Simulation summary

Within HSE06 on r2SCAN geometries, Si-site W impurity at the Lomer edge dislocation with C core in carborundum [F-43m, No. 216] (Burgers vector 1/2⟨110⟩, line along ⟨110⟩, glide plane (001), core structure: 5/7 ring, one defect per 12.3 Å of line) (remark: the same calculation in r2SCAN missed its lab check in Si; may be much too strong, as the cell's other dislocations add to the shear; the crystal between the cell's cores is strongly sheared) is found to have a binding energy to the dislocation (positive if they attract, charge +1) of 1.14 eV, a binding energy to the dislocation (positive if they attract, charge +2) of 0.83 eV and a binding energy to the dislocation (positive if they attract, charge 0) of 1.70 eV.

Cu on Ga's site at the perfect screw dislocation in GaAs [F-43m] (Burgers vector 1/2⟨110⟩, line along ⟨110⟩, core structure: glide set, reconstructed with a double period, one defect per 16.0 Å of line) was studied in dielectric-dependent r2SCAN hybrid on r2SCAN geometries (remark: the same calculation in r2SCAN missed its lab check in Si), where its binding energy to the dislocation (positive if they attract, Fermi level at mid-gap, charge 0 at the core and -2 in the bulk) equals 0.67 eV.

Within r2SCAN on PBEsol geometries, substitutional Si on the Zr site at a prismatic ⟨a⟩ edge dislocation in zirconium [P6_3/mmc, No. 194] (Burgers vector 1/3⟨11-20⟩, line along [0001], glide plane (1-100), one defect per 10.2 Å of line) (remark: this method missed its lab check in other metals) is found to have a binding energy to the dislocation (positive if they attract) of 0.87 eV.

Within DFT (r2SCAN), Cd on In's site at the P core of the 90° Shockley partial in InP [F-43m] (Burgers vector 1/6⟨112⟩, line along ⟨110⟩, glide plane (111), core structure: glide set, with the double-period reconstruction, one defect per 16.7 Å of line) (remark: this method missed its lab check in Si; includes the potential of a charged line, which depends on the cell) is found to have a binding energy to the dislocation (positive if they attract, Fermi level 0.49 eV above the valence band) of 0.59 eV and a binding energy to the dislocation (positive if they attract, Fermi level 1.03 eV above the valence band) of 0.59 eV.

Ni replacing Ga at a full screw dislocation in gallium(III) phosphide [F-43m, No. 216] (Burgers vector 1/2⟨110⟩, line along ⟨110⟩, core structure: glide set, reconstructed with a double period, one defect per 15.4 Å of line) was studied in HSE06 on r2SCAN geometries (remark: the same calculation in r2SCAN missed its lab check in Si), where its binding energy to the dislocation (positive if they attract, Fermi level 0.4 eV above the valence band) equals 1.09 eV and its binding energy to the dislocation (positive if they attract, Fermi level 1.74 eV above the valence band) equals 0.76 eV.

H interstitial at the c-type screw TD in aluminium nitride [P6_3mc, No. 186] (Burgers vector [0001], line along [0001], lowest core structure found, one defect per 10.0 Å of line) was studied in DFT (r2SCAN) (remark: this method missed its lab check in Si), where its binding energy to the dislocation (positive if they attract, Fermi level 1.18 eV above the valence band) equals 2.38 eV and its binding energy to the dislocation (positive if they attract, Fermi level 3.33 eV above the valence band) equals 2.49 eV.

Within dielectric-dependent r2SCAN hybrid on r2SCAN geometries, interstitial Fe at the 90° Shockley partial in Ge [Fd-3m] (Burgers vector 1/6⟨112⟩, line along ⟨110⟩, glide plane (111), core structure: glide set, with the double-period reconstruction, one defect per 16.1 Å of line) (remark: the same calculation in r2SCAN missed its lab check in Si; an electronic state is unsure) is found to have a binding energy to the dislocation (positive if they attract, charge +1) of 0.41 eV.

B on Ga's site at the Ga core of the 30° Shockley partial in GaSb [F-43m] (Burgers vector 1/6⟨112⟩, line along ⟨110⟩, glide plane (111), core structure: glide set, with its core atoms paired along the line, one defect per 17.3 Å of line) was studied in DFT (r2SCAN) (remark: this method missed its lab check in Si), where its binding energy to the dislocation (positive if they attract, charge 0) equals 0.34 eV.

Within HSE06 on r2SCAN geometries, Mn substituting for Si at the 90° Shockley partial in elemental silicon [Fd-3m, No. 227] (Burgers vector 1/6⟨112⟩, line along ⟨110⟩, glide plane (111), core structure: glide set, with the single-period reconstruction, one defect per 15.4 Å of line) (remark: the same calculation in r2SCAN missed its lab check) is found to have a binding energy to the dislocation (positive if they attract, charge 0) of 1.53 eV and a binding energy to the dislocation (positive if they attract, charge -1) of 1.50 eV.

Au-site W impurity at the edge dislocation (b = 1/2⟨110⟩) in gold [Fm-3m, No. 225] (Burgers vector 1/2⟨110⟩, line along ⟨112⟩, glide plane (111), one defect per 10.0 Å of line) was studied in DFT-PBEsol (remark: the same calculation in r2SCAN missed its lab check in other metals; only the best place tried, as it's hardly bound or is repelled), where its binding energy to the dislocation (positive if they attract) equals -0.02 eV.

Within HSE06 on r2SCAN geometries, interstitial Be at the threading edge (a-type) dislocation in GaN [P63mc] (Burgers vector 1/3⟨11-20⟩, line along [0001], glide plane (1-100), core structure: 5/7 ring, one defect per 10.4 Å of line) (remark: the same calculation in r2SCAN missed its lab check in Si) is found to have a binding energy to the dislocation (positive if they attract, Fermi level 51% of the way up the gap, charge 0 at the core and +2 in the bulk) of 3.87 eV.

Within DFT (r2SCAN), C on As's site at the Al core of the 90° Shockley partial in AlAs [F-43m] (Burgers vector 1/6⟨112⟩, line along ⟨110⟩, glide plane (111), core structure: glide set, with the double-period reconstruction, one defect per 16.1 Å of line) (remark: this method missed its lab check in Si; includes the potential of a charged line, which depends on the cell) is found to have a binding energy to the dislocation (positive if they attract, Fermi level 0.78 eV above the valence band) of 0.85 eV and a binding energy to the dislocation (positive if they attract, Fermi level 1.29 eV above the valence band) of 0.06 eV.

Within HSE06 on r2SCAN geometries, Cu on Zn's site at the Zn core of the 30° Shockley partial in ZnS [F-43m] (Burgers vector 1/6⟨112⟩, line along ⟨110⟩, glide plane (111), core structure: glide set, unreconstructed, one defect per 15.2 Å of line) (remark: the same calculation in r2SCAN missed its lab check in Si; includes the potential of a charged line, which depends on the cell) is found to have a binding energy to the dislocation (positive if they attract, charge -1) of 1.13 eV.

Interstitial O at the 1/2⟨110⟩ edge dislocation in Ag [Fm-3m] (Burgers vector 1/2⟨110⟩, line along ⟨112⟩, glide plane (111), one defect per 9.9 Å of line) was studied in DFT-PBEsol (remark: the same calculation in r2SCAN missed its lab check), where its binding energy to the dislocation (positive if they attract) equals 0.46 eV.

Within r2SCAN on PBEsol geometries, interstitial Ta at the 1/2⟨111⟩ edge dislocation in Ta [Im-3m] (Burgers vector 1/2⟨111⟩, line along ⟨112⟩, glide plane (110), one defect per 8.0 Å of line) (remark: this method missed its lab check; may not be converged with the cell's size) is found to have a binding energy to the dislocation (positive if they attract) of 4.05 eV.

Fe replacing Zn at a full screw dislocation in zinc(II) selenide [F-43m, No. 216] (Burgers vector 1/2⟨110⟩, line along ⟨110⟩, lowest core structure found, one defect per 16.0 Å of line) was studied in HSE06 on r2SCAN geometries (remark: the same calculation in r2SCAN missed its lab check in Si), where its binding energy to the dislocation (positive if they attract, Fermi level 0.13 eV above the valence band) equals 0.31 eV and its binding energy to the dislocation (positive if they attract, Fermi level 2.31 eV above the valence band) equals 0.20 eV.

Within RPBE, Ni solute substituting for Fe at the screw dislocation with Burgers vector 1/2⟨111⟩ in elemental iron [Im-3m, No. 229] (Burgers vector 1/2⟨111⟩, line along ⟨111⟩, one defect per 7.4 Å of line) (remark: the same calculation in r2SCAN missed its lab check; functionals differ widely in iron) is found to have a binding energy to the dislocation (positive if they attract) of 0.12 eV.